First-principles data

CoRuVSi3 (Pmm2) by HSE03 -> density of states within about 0.2 eV of the Fermi level 0.400 states/eV per atom